Formula & Symmetry & System & Method & Remark & avg. 1NN radial relaxation around the defect (+ outward, − inward) [Å] & Maximum host-atom displacement [Å] \\
\hline
TaNbN & P31m & neutral Ta vacancy, 27-atom cell & PBE & - & 0.038 & 0.145 \\
WZrS₄ & P-6m2, No. 187 & neutral tungsten vacancy, periodic cell with 24 atoms & PBE+D3(BJ) & - & 0.083 & 0.103 \\
C15 NbCr₂ & - & neutral niobium vacancy, periodic cell with 24 atoms & PBEsol & - & -0.038 & 0.083 \\
WMoN2 & P3m1 & neutral W vacancy, 36-atom cell & PBE & - & 0.057 & 0.292 \\
Al₃S₄ & Fd-3m, No. 227 & neutral sulfur vacancy, periodic cell with 56 atoms & PBEsol & - & -0.610 & 1.589 \\
Hf7ZrC8 & P4/mmm & neutral C vacancy (site 3 of 4), 32-atom cell & PBE & - & 0.073 & 0.082 \\
Mo2SSe3 & P3m1 & neutral S-on-Se antisite (site 1 of 3), 24-atom cell & rev-vdW-DF2 & - & -0.023 & 0.023 \\
HfPtSe₂Te₂ & P3m1, No. 156 & neutral hafnium vacancy, periodic cell with 24 atoms & r2SCAN+D3(BJ) & - & 0.102 & 0.370 \\
monoclinic Li₂MnO₃ & - & neutral manganese vacancy, periodic cell with 36 atoms & PBEsol & - & 0.175 & 0.193 \\
In2GaAl2P5 & Cm & neutral In vacancy (site 2 of 2), 30-atom cell & PBEsol & - & -0.425 & 0.759 \\
In₃AsSb₂ & P3m1, No. 156 & neutral indium-on-arsenic antisite, periodic cell with 24 atoms & PBEsol & - & 0.086 & 0.131 \\
Nb₄CN₂ & I-4m2, No. 119 & neutral niobium vacancy (5-fold site), periodic cell with 35 atoms & PBEsol & - & 0.013 & 0.066 \\
Li₂Mg₂BiAs & Pmm2, No. 25 & neutral magnesium vacancy (11-fold site), periodic cell with 36 atoms & PBEsol & - & -0.020 & 0.161 \\
K₂TaNbO₆ & Pm, No. 6 & neutral oxygen vacancy (site 5 of 5), periodic cell with 30 atoms & PBEsol & - & 0.154 & 0.192 \\
ordered TiSi₀.₆₂₅Ge₀.₃₇₅ & P2/m, No. 10 & neutral germanium vacancy (site 1 of 2), periodic cell with 32 atoms & PBEsol & - & -0.038 & 0.146 \\
ordered Zr₀.₇₅Ti₀.₂₅N & Pm-3m, No. 221 & neutral titanium vacancy, periodic cell with 32 atoms & r2SCAN & - & 0.149 & 0.149 \\
Ga5Al2P2As5 & Cm & neutral As vacancy (site 4 of 5), 42-atom cell & PBE & - & -0.242 & 0.375 \\
Ta₂WMoS₈ & Pmm2, No. 25 & neutral tantalum vacancy (site 1 of 2), periodic cell with 24 atoms & r2SCAN+D3(BJ) & - & 0.045 & 0.100 \\
Li2TaNbO6 & R3 & neutral Li vacancy (site 1 of 2), 40-atom cell & PBEsol & - & 0.084 & 0.143 \\
Al₄HfZrC₅ & R3m, No. 160 & neutral carbon vacancy (site 4 of 5), periodic cell with 33 atoms & PBE & - & 0.096 & 0.457 \\
Be₂YTaSi₂ & P-3m1, No. 164 & neutral tantalum vacancy, periodic cell with 24 atoms & PBEsol & - & -0.048 & 0.091 \\
CuAu-ordered In₀.₅Ga₀.₅Sb & - & neutral gallium vacancy, periodic cell with 32 atoms & PBE & - & -0.307 & 0.326 \\
Ti₂GaAs₃ & P-6m2, No. 187 & neutral titanium-on-gallium antisite, periodic cell with 24 atoms & PBEsol & - & -0.074 & 0.141 \\
SnGeO4 & Cmmm & neutral Ge-on-Sn antisite, 24-atom cell & PBEsol & - & -0.097 & 0.124 \\
ZrPtS2Se2 & P3m1 & neutral Se-on-S antisite (next to 3 Zr), 24-atom cell & r2SCAN+D3(BJ) & - & 0.027 & 0.030 \\
SrMg₂Bi₂ & P-3m1, No. 164 & neutral magnesium-on-strontium antisite, periodic cell with 30 atoms & r2SCAN & - & -0.132 & 0.133 \\
V₂HfSi & Fm-3m, No. 225 & neutral vanadium vacancy, periodic cell with 32 atoms & PBEsol & doubtful & -0.088 & 0.228 \\
GaAlAsSb & R3m, No. 160 & neutral aluminum-on-gallium antisite, periodic cell with 28 atoms & PBEsol & - & -0.004 & 0.013 \\
Mo₄S₄SeTe₃ & P3m1, No. 156 & neutral tellurium vacancy (site 1 of 3), periodic cell with 36 atoms & PBE+D3(BJ) & - & -0.023 & 0.037 \\
Sr2MgB2S6 & C2/m & neutral Sr vacancy, 33-atom cell & PBEsol & - & 0.143 & 1.057 \\
LaYAl2O6 & Imm2 & neutral Y-on-La antisite, 60-atom cell & PBE & - & -0.041 & 0.121 \\
CSi5N8 & I-4 & neutral Si-on-C antisite, 56-atom cell & PBEsol & - & 0.213 & 0.215 \\